Crystal, Space group, System, Functional, Remark, Result
intermetallic TiAl₃, I4/mmm, "bound S–vacancy pair, with the vacancy on the Al site,, symmetry-distinct Al site of lowest energy, 4 S–Ti and 8 S–Al contacts, vacancy creation included, S₂ gas and elemental Al as reservoirs", r²SCAN+rVV10 on rescaled r²SCAN geometries, not checked against measurements, solution energy without ZPE correction -0.87 eV; solution energy with zero-point vibrational energy (ZPVE) evaluated at the r2SCAN level -0.84 eV
"C54-TiSi₂(001), restructured from the clean surface, after adsorbing 5.1 F per nm²", -, "reaction HF(g) → F(surface) + 1/2 H2(g), A = 1.57 nm² per surface cell", rev-vdW-DF2//r²SCAN+rVV10, "not checked against measurements; a rebuilt layer, which a real surface needn't reach", ΔEr averaged over coverage from 0 to this value -1.74 eV
zinc-blende ZnSe, F-43m, "vacancy of Zn, net spin 1 μB at charge -1 and 0 μB at charge -2", DD-r²SCAN, -, configuration coordinate displacement ΔQ for the -1/-2 transition 3.70 amu^½ Å; largest shift in atomic position between the relaxed -1 and -2 charge states 0.23 Å
a single In adatom at an A step (with a square microfacet) of Al(111), -, -, transition-state theory on r²SCAN+rVV10, "this method missed its lab check on barriers; only a scale, as the barrier is under 3 kT", per-path rate constant for adatom hopping on the terrace at 25 °C 4.6e+11 s⁻¹; per-path rate constant for adatom hopping on the terrace at 100 °C 5.4e+11 s⁻¹; per-path rate constant for adatom hopping on the terrace at 250 °C 6.4e+11 s⁻¹; per-path rate constant for adatom hopping on the terrace at 400 °C 7e+11 s⁻¹
gaseous Zn(NMe2), -, name: (dimethylamido)zinc, G0W0@ωB97X-D3(BJ)//ωB97X-D3(BJ), not checked against measurements, "IE of occupied level 13, numbered from the top with degenerate levels merged 16.9 eV; IE of occupied level 14, numbered from the top with degenerate levels merged 19.8 eV; IE of occupied level 15, numbered from the top with degenerate levels merged 22.6 eV; IE of occupied level 16, numbered from the top with degenerate levels merged 26.9 eV"
4H-SiC, -, "S substituting for C complexed with a Si monovacancy (S(C)–V(Si)), 4H polytype, charge 0, spin 1, on the hexagonal site of C and the hexagonal site of Si, about Cs symmetry, nucleus: Si with 4 C at 1.82 to 1.92 Å, 3.69 Å from the atom with the most spin, mean of 2 alike", HSE06, the isotropic part lacks core polarization, A_iso(²⁹Si) 10.4 MHz; anisotropic part b of the silicon-29 hyperfine interaction (where A∥ = a + 2b) -0.48 MHz
the gas-phase protolysis MoF6 + CH3CH2OH → Mo(CH3CH2O)F5 + HF, -, -, PW6B95-D3(BJ)//ωB97X-D3(BJ), the same calculation in ωB97M-V missed its lab check on transition metals' reaction enthalpies, molar reaction enthalpy ΔrH at T = 298 K -43.0 kJ mol⁻¹
amorphous Ga-Zn mixed oxide with a molar Ga-to-Zn ratio of 1:1, -, "O atom (bonded to 3 Ga; 3.50 Å from the defect) at an O vacancy holding one H (charge -1; as H on metal; the missing O was bonded to 1 Ga and 2 Zn; nearest metals Zn at 1.5 Å, Zn at 2.1 Å, Ga at 2.7 Å, Ga at 2.9 Å and Ga at 3.4 Å)", r2SCAN, "not checked against measurements; a learned potential made the glass; metals trap two of the electrons; without the cell's charged background, about 0.2 eV higher per unit of positive charge; with the core hole its sign may differ", initial-state O 1s core-level binding energy shift relative to the O average in the defect-free film 0.06 eV; initial-state ΔBE(O 1s) vs. the same atom without the defect -0.49 eV
"a-HfO₂ dosed with 10.0 HBr per nm², starting from the bare surface", -, "recoil ejection of H3O from the surface, kick to the intact H₃O along the outward normal, no covalent anchoring, O sitting 1.36 Å lower than the highest atom, cell area 1.19 nm², 0 K", r²SCAN+rVV10 on r²SCAN geometries, "not checked against measurements; it's an ion on the surface but leaves neutral, so this includes moving an electron; a learned potential made the glass", unrelaxed removal energy of neutral H₃O (all atoms fixed) 5.59 eV
Si₃H₈* ⟶ SiH₃SiH₂* + SiH₃* on Ni/Si-terminated NiSi(111) with a Cp areal density of 1.9 per nm², -, lateral cell area: 1.54 nm², r²SCAN+rVV10//rev-vdW-DF2, the same calculation in rev-vdW-DF2 missed its lab check on clean surfaces' barriers, "forward barrier Ea,fwd, referenced to the adsorbed reactant 0.67 eV; reverse Ea relative to isolated adsorbed products 2.36 eV; saddle-point energy with respect to the gaseous reactant 0.09 eV"
F segregant at the N-terminated Ru(0001)/TiN(111) coincidence interface, -, "interfacial solute density of one atom per 1.01 nm², 16:13 surface cells in coincidence at 13.9°, TiN side strained by 0.3% and 0.3%", RPBE, "the same calculation in r2SCAN missed its lab check; an idealized interface, with no sites tried inside the TiN", "free-surface minus interface segregation energy per solute atom (Rice-Wang, negative = embrittling), with the solute on the Ru fracture surface -2.66 eV"
diamond (C), -, "Au substitutional (Au(C)), charge -1, spin 1, about C3v symmetry, nucleus: C with 4 C at 1.51 to 1.55 Å, 3.99 Å from the atom with the most spin, mean of 3 alike", HSE06, -, A(¹³C) principal value (smallest in magnitude) 9.75 MHz; intermediate-magnitude principal value of the ¹³C hyperfine tensor 9.86 MHz; A(¹³C) principal value (largest in magnitude) 13.4 MHz; core-polarization contribution to the ¹³C isotropic hyperfine coupling constant -0.94 MHz
gas-phase ion-pair formation e⁻ + YCl3(PMe3) → YCl3⁻ + PMe3⁺ + e⁻, -, -, ωB97M-V//ωB97X-D3(BJ), not checked against measurements, "Eth (thermochemical, 0 K) 7.78 eV"
amorphous InGaZnO4 with 6.9 OH per nm², -, "band of the bend of OH bonded to Ga (the lower in wavenumber of 2 such; one mode per cell) at the reacting site before the step O-H* + O-AlMe2* → (O)2AlMe* + CH4 (earlier: AlMe3 monomer binds at O-H and loses Me as CH4), 1.2 nm² cell", r²SCAN+rVV10, "not checked against measurements; one small patch, and a learned potential made the glass; noisy force constants", infrared intensity per cell for polarization perpendicular to the surface 21 km/mol
monoclinic (P21/c) HfO2 with Sc on 12.5% of the cation sites and W on 6.25% of the cation sites, -, "stress-free, one quasi-random Hf26Sc4W2O64 cell", r²SCAN+rVV10, -, mean Bader charge on Sc atoms 2.13 e; mean Bader charge on Hf atoms 2.72 e; mean Bader charge on W atoms 3.13 e; mean Bader charge on O atoms -1.34 e
rocksalt CaO with 8 Ca replaced by Sr in a supercell of 16 formula units, -, "single SQS, zero stress, space group P1, pseudocubic axes with a ≤ b ≤ c", LDA, not checked against measurements, unit cell parameter a 4.897 Å; b lattice parameter 4.898 Å; unit cell parameter c 4.898 Å; Vf.u. 29.38 Å3; largest cell-angle deviation Δθ_max from 90° 0.1 degrees
A-type La₂O₃, -, "Hf substituting for La complexed with Si substituting for La (Hf(La)–Si(La)), charge +2, at a 4-fold site of O, C1 but nearly Cs symmetry, local vibrational mode: the highest of 4 found about its light atoms, mainly a stretch of O-Si", r2SCAN, "its lab check passed, but had no case like this", ²⁸Si→³⁰Si isotope shift of the harmonic frequency for the defect's Si atom -13.8 cm⁻¹; ¹⁶O → ¹⁸O isotope shift of the harmonic frequency for an O atom 1.64 Å from the defect Si atom -20.2 cm⁻¹
reaction Rh(cod)(Cp)* → Rh(cod)* + (Cp)* on Rh(211), -, "cod: 1,5-cyclooctadiene", harmonic transition-state theory on r²SCAN+rVV10//rev-vdW-DF2, "the same calculation in rev-vdW-DF2 missed its lab check on barriers; an adsorbate's ring lies on the surface, and has nearly left its metal; the slab's lower magnetic state isn't used", log10(kf/s⁻¹) at 200 °C 10.2; log10(kf/s⁻¹) at 300 °C 10.7; log10(kf/s⁻¹) at 400 °C 11.1
"hydroxylated monoclinic ZrO2(-111), with 4.5 bridging OH per nm²", -, "surface Zr atom (bonded to 6 O, and to O of the adsorbate; 1.3 Å below the adsorbate-free surface's top heavy atom) beside intact adsorbed H2O, coverage 0.75 per nm²", PBEsol ΔSCF on r²SCAN+rVV10 geometries, "its lab check passed, but had no case like this; its calibration, in a metal, may not carry over; a bond of the surface opens; less sure for a transition metal in a compound", "Zr 3d5/2 binding energy (referenced to the vacuum level of the adsorbate-free surface, calibrated to one measured line) 186.10 eV"
"p(2×2)-reconstructed Si(100) (initially bare, buckled dimers) after an uptake of 13.5 F atoms nm⁻²", -, "one impact of a neutral 25 eV Ne atom, normally incident, aimed 0.72 Å from F at height 1.0 Å and 1.81 Å from Si at depth 0.2 Å, substrate temperature 0 K, depths relative to the highest substrate atom, negative above it", r²SCAN molecular dynamics, "one trajectory, not a mean", E_kin of the slab at 0.8 fs 0.00 eV; E_kin of the slab at 5 fs 0.00 eV; E_kin of the slab at 9.3 fs 0.09 eV; E_kin of the slab at 13.2 fs 3.02 eV; E_kin of the slab at 14.4 fs 5.29 eV; E_kin of the slab at 20.9 fs 9.27 eV
a-InGaZnO (In:Ga:Zn = 2:3:1), -, "In atom (bonded to 5 O and 1 H; to 6 O without the defect; 2.03 Å from the defect) at an O vacancy holding two H (charge 0; as two H on metals; the missing O was bonded to 1 In, 2 Ga and 1 Zn; nearest metals Ga at 2.0 Å, Ga at 2.2 Å, In at 2.3 Å, Zn at 2.8 Å and Ga at 3.4 Å)", r2SCAN, not checked against measurements; a learned potential made the glass; with the core hole its sign may differ, initial-state In 1s core-level binding energy shift relative to the In average in the defect-free film 0.21 eV; initial-state ΔBE(In 1s) vs. the same atom without the defect 0.45 eV
"OH/H-terminated Ge(100)-(2×1) (one of each per dimer, all OH on the same side of the dimer row)", -, "Zr atom (in Cl3Zr; bonded to 3 Cl, and to 2 O of the surface) of the adsorbed product of the step O-H* + ZrCl4 → O-ZrCl3* + HCl, 0.78 nm⁻² coverage", PBEsol ΔSCF on r²SCAN+rVV10 geometries, "not checked against measurements; the product may have lower forms; less sure, as electrons probably drifted into a level that the hole pulls down; less sure for a transition metal in a compound", Zr 3d5/2 core-level shift with respect to Zr bound to 4 Cl atoms in gaseous ZrCl₄ -2.89 eV
zircon-type HfSiO₄, -, "interstitial vanadium diffusion, path: the lowest for long-range travel along one line, charge +2", r2SCAN, the supercell may bias an open shell's anisotropy; not checked against measurements, "lowest principal value of the elastic dipole difference, saddle point minus orientation-averaged ground state (positive = expansive) -3.9 eV; second-largest eigenvalue of the migration dipole tensor P_sad − ⟨Pgs⟩, ground state averaged over its orientations, positive sign for dilation 2.8 eV; max. principal value of the migration dipole tensor, transition state minus orientational average of the ground state (> 0 for expansion) 8.8 eV"
H interstitial defect in the vicinity of the orthorhombic Hf₀.₅Zr₀.₅O₂(100)/a-SiO₂ interface, -, "depth of 1.8 Å in amorphous SiO₂ from interface 1, 1 O neighbor(s) in charge state +1, 1 Si neighbor(s) in charge state -1", HISS, "one site in one model; the H stays a proton, with its electrons on the stack's own atoms; its depth differs with its charge; the same calculation in HSE06 missed its lab check", effective correlation energy U_eff at charge state 0 -2.98 eV